Calculated properties

## stannite-type CuGaS4Zn2
hybrid DFT (HSE06) results
calculated E_g (direct): 2.63 eV
calculated E_g^SOC: 2.62 eV